Simulation summary

| crystal | space group | case | theory | remark | Ca site-projected magnetic moment inside the PAW augmentation sphere, defect charge +1 [μB] | Ca site-projected magnetic moment inside the PAW augmentation sphere, defect charge -1 [μB] |
|---|---|---|---|---|---|---|
| ordered Ge0.25Si0.75 | P-4m2 | Ca substituting for Ge, an ordered alloy | r2SCAN | this charge state isn't settled | 0.03 | 0.04 |